## ZnO(10-10) (wurtzite), hydroxylated, with 3.0 terminal OH/nm², 3.0 bridging OH/nm² and 3.0 H2O/nm², Cl atom (in ClH2Si; bonded to Si) of the adsorbed product of the step O-H* + SiH2Cl2 → O-SiH2Cl* + HCl, adsorbed at a surface density of 0.75 × 10¹⁴ per cm²
HSE06 ΔSCF on r2SCAN+rVV10 geometries results
remark: its lab check passed, but had no case like this; the product may have lower forms
Cl 2p3/2 core-level binding energy (CLBE, from the surface's pre-adsorption vacuum level, aligned to one measured peak): 204.54 eV

## monoclinic (P21/c) Hf0.5Zr0.5O2 with Sc on 9.38% of the cation sites and V on 9.38% of the cation sites, stress-free, one quasi-random Hf13Zr13Sc3V3O64 cell
LDA results
average low-frequency dielectric constant at constant strain: 22.8
ε_min^S (static, smallest principal value): 17.9
intermediate principal static dielectric constant (strain-clamped): 24.6
maximum principal value of the clamped static dielectric tensor (constant strain): 26.0

## first TS of the aqueous Sc(OH)2(H2O)-OSc(OH)2(H2O) + HF reaction (Sc-O bond breaking, cluster model of Sc2O3), 3 further explicit waters, etchant at 1 mol/L, a path on which the metal first binds the new group; at this point: Sc-F forms
B3LYP-D4/C-PCM results
magnitude of the imaginary vibrational frequency: 113 cm^-1
angle between the incoming and leaving groups at the reaction center: 77 °

## (0001) face of bare rhenium, ordered monolayer of the phosphonic acid C12H27O3P (R-PO(OH)2 → RPO3H* + ½ H2, R = dodecyl), areal density 3.81 nm⁻², 1-molecule supercell
BEEF-vdW on rev-vdW-DF2 geometries results
remark: this kind of calculation missed its lab check; such changes were mostly too negative
ΔWF upon coating: -2.24 eV

## periclase (magnesia), vacancy–B defect pair (Vac(O)–B(Mg)), charge +2, Cs symmetry, atom: the defect's B, with 3 O and 3 Mg as neighbours
r2SCAN results
highest single-atom vibrational wavenumber with all other atoms frozen: 1014 cm^-1
Einstein wavenumber along the intermediate principal axis (all other atoms fixed): 996 cm^-1
single-atom vibrational frequency in the softest direction with all other atoms frozen: 639 cm^-1

## reaction SiHF3* → SiHF2* + F* on Si-terminated ZrSi2(021) (axes c < a < b)
rev-vdW-DF2 results
remark: not checked against measurements
surface reaction energy ΔE, each adsorbate in its own cell: -0.74 eV

## amorphous form of Ga2O3, O atom (bonded to 3 Ga at 1.79 to 1.99 Å) (the higher in coupling of 2 such), undefected host, quenched structure no. 6
r2SCAN results
remark: such values missed their lab check; a learned potential made the glass
nuclear quadrupole coupling constant C_Q of ¹⁷O: 5.70 MHz
electric field gradient asymmetry parameter: 0.62

## In–O bond cleavage in InF2(H2O)-OIn(OH)2(H2O) (a cluster model of In2O3) by HF2⁻ in aqueous solution, with 3 extra explicit water molecules and 1 M etchant, route where the new group first attaches to the metal
PBE0-D3(BJ)/SMD//B3LYP-D4 results
remark: this method missed its lab check; in ωB97M-V/SMD it lies below a neighboring minimum, so is no barrier from that side; includes the metal's uptake of water; the metal may hold too few waters; forms with a further bridge, which can be much lower, were left out
G(TS3, 2 H transfers) − ΣG(isolated reactants) at 25 °C: -42.7 kJ mol⁻¹

## θ-aluminium oxide (space group C2/m, monoclinic), vacancy–Hf defect pair (Vac(Al)–Hf(Al)), charge 0, spin 1, on the Al site with 4 O at a mean 1.77 Å and the Al site with 4 O at a mean 1.77 Å, about Cs symmetry, nucleus: O with 3 Al at 1.77 to 1.89 Å, 2.49 Å from the atom with the most spin, mean of 2 alike
HSE06 results
remark: the ground state is unsure
smallest-magnitude principal value of the ¹⁷O hyperfine tensor: -4.06 MHz
¹⁷O HFC principal value A_ii (second largest in magnitude): -4.08 MHz
largest-magnitude principal value of the ¹⁷O hyperfine tensor: -29.7 MHz
core contribution to the ¹⁷O Fermi contact term: 6.95 MHz

## single Ni adatom on 3% biaxially tensile-strained Pt(111)
PBEsol results
remark: the same calculation in r2SCAN+rVV10 missed its lab check on metal adatoms
adsorption energy relative to the free atom (negative = bound): -4.633 eV

## one niobium atom replacing a host atom 3.4 Å beneath the (100) face of ferromagnetic nickel
rev-vdW-DF2 results
remark: this method missed its lab check on pure metals
E_f(Nb_Ni) vs. solid Nb and FM bulk Ni: -0.77 eV
segregation energy E_seg with respect to the same type of site at a depth of 5.2 Å (negative if this site is favoured): 0.01 eV

## indium on the hafnium site near the interface of a-HfO2 on a-InGa3Zn2O8, z = 5.7 Å into a-HfO2 (z = 0 at interface 1), bonding neighbors: 7 O
TASK results
remark: one site in one model; a metastable level in HSE06; the glass itself may hold the carrier; the same calculation in HSE06 missed its lab check
0/-1 trap level above the valence band edge of amorphous InGa3Zn2O8: 0.43 eV

## amorphous SiBCN with 8% H (modelled as Si28B24N54C8H10), reaction B-C + CH3OH → B-OCH3 + H-C of one molecule with one B-C bond, at one 1.55 Å bond picked as typical, with the attacked B bonded to 2 N and 1 C, and the leaving C to 2 B and 2 Si at angles of 99°, 111° and 118° to the bond
r2SCAN+rVV10 results
remark: barely checked against measurements; the glass is a bond-switching model; this glass's gap and easiest reactions may be those of defects; probably about 0.2 eV too low, to judge by coupled cluster on molecules
saddle-point energy (isolated molecule + pristine glass taken as zero): 1.66 eV
activation energy relative to the molecule's lowest-energy state next to the bond: 2.47 eV

## wurtzite GaN (space group P63mc), Rh on Ga's site, charge 0, spin 1, about C3v symmetry, nucleus: Rh with 4 N at 1.99 to 2.07 Å, part of the defect and with the most spin
DD-PBE0 on HSE06 geometries results
net spin within the atom's Voronoi cell: 1.255 electrons

## O-site F in amorphous Ga-Zn mixed oxide ([Ga]:[Zn] = 2:1), mean over 5 sites with 2 Ga around the defect's anion, Fermi level at the conduction band minimum, against ½F2 and ½O2
HSE06 results
remark: a learned potential made the glass; not checked against measurements
E_f (q = -1): 0.37 eV

## wurtzite AlN (space group P63mc), Cr on Al's site, charge +1, spin 1, about C3v symmetry, nucleus: Cr with 4 N at 1.86 to 1.89 Å, part of the defect and with the most spin
PBEsol on HSE06 geometries results
remark: not checked against measurements
⁵³Cr quadrupole coupling constant: -0.48 MHz